## freestanding GaN thin film with (11-20) orientation and 10 cation layers derived from the wurtzite structure (P63mc), pristine surfaces, 2D lattice optimized, areas of the initial as-cut cell
r2SCAN+rVV10 results
remark: not checked against measurements
E_surf (mean of both faces): 2.19 J/m²
excess energy over wurtzite bulk (P63mc): 391.5 meV per cation
magnitude of the vacuum-level step across the film: 0.00 eV

## 5-atom platinum cluster on oxygen-covered Ru(0001) (1/4 monolayer, hcp hollows, 2×2), most stable structure located, not reacted with the substrate
DFT (PBEsol) results
remark: the same calculation in r2SCAN+rVV10 missed its lab check; a larger cell may hold a lower, longer shape; rests on an intact structure that is metastable against reacting with the surface
energy per atom to break the cluster up completely into isolated adatoms on the surface: 0.45 eV
energy required to detach a single atom from the cluster onto the bare surface as an isolated adatom: 0.69 eV
E_f/atom, referenced to the bulk metal: 0.83 eV
energy required to break up into separate 3- and 2-atom clusters on the surface: 0.77 eV